Computed values

Mo1 Re1 S4, atomically thin sheet, +1% uniaxial strain in its plane, at right angles to a shortest lattice vector, other dimensions held
functional: PBE
average nearest-neighbor distance: 2.399 Å
height difference Δz between the highest and lowest atoms: 3.247 Å
min. S–1NN distance: 2.385 Å
longest S–neighbour distance in the first coordination sphere: 2.474 Å

rock-salt TiC in Fm-3m
functional: PBEsol
formation enthalpy: -0.90 eV/atom
experiment: formation enthalpy = -184.5 kJ/mol (298.15 K)